yttrium orthophosphate (YPO4) [I4_1/amd] (on the lattice of YAsO4) was studied in DFT (PBE), where its static dielectric constant κ equals 14.8. When unstrained YPO4 (xenotime, I41/amd) is measured, the static permittivity is 8.1 (natural mineral).